| crystal | symmetry | case | method | remark | result |
|---|---|---|---|---|---|
| VCa2O3 | No. 71 | at 600 K | r2SCAN+U | - | lattice thermal conductivity (a) 12 W/(m K); lattice thermal conductivity (b) 10 W/(m K); lattice thermal conductivity (c) 9.8 W/(m K) |
| MgCu2O4 | No. 141 | - | r2SCAN | - | mean on site force constant (Cu) 442 N/m; mean on site force constant (Mg) 176 N/m; mean on site force constant (O) 240 N/m |
| Cd5TeS4 | No. 160 | - | r2SCAN + SOC | The undoped crystal's own electrons and holes change the coefficient by 10 μV/K or more up to 10¹⁹ per cm³ at 300 K, up to 10¹⁹ at 600 K and up to 10²⁰ at 900 K, and the second set's often at heavier doping and lower temperature too. Those values, of which some even have their sign reversed, hang on the gap, and on giving electrons and holes the same relaxation time. r2SCAN can close a real gap. HSE06 gives these bands a gap of 0.31 eV | undoped carriers of each sign (300 K) 2.5e+18 per cm³; undoped carriers of each sign (600 K) 7.5e+18 per cm³; undoped carriers of each sign (900 K) 1.5e+19 per cm³ |
| HoMoO4Cl | C2/m | - | r2SCAN | - | vibrational free energy (50 K) 62 meV/atom; vibrational free energy (100 K) 59 meV/atom; vibrational free energy (200 K) 45 meV/atom; vibrational free energy (298 K) 24 meV/atom; vibrational free energy (600 K) -80 meV/atom; vibrational free energy (1000 K) -273 meV/atom |
| MnBF5 | No. 15 | - | r2SCAN+U | - | nearest neighbours (B–F) 1.40 Å; nearest neighbours (Mn–F) 1.98 Å |
| CuSr2O2F2 | No. 139 | at 600 K | r2SCAN | - | frequency below which heat is carried (50%) 80 cm-1; frequency below which heat is carried (90%) 263 cm-1 |
| VMnLa2O6 | No. 14 | - | r2SCAN+U and HSE06 | - | static dielectric constant 32.9 |
| CuGeAsS | R3m | holes | HSE06 + SOC | - | Seebeck coefficient at 300 K (doping 1e+18 per cm³) 485 μV/K; Seebeck coefficient at 300 K (doping 1e+19 per cm³) 288 μV/K; Seebeck coefficient at 300 K (doping 1e+20 per cm³) 117 μV/K; Seebeck coefficient at 300 K (doping 1e+21 per cm³) 31 μV/K |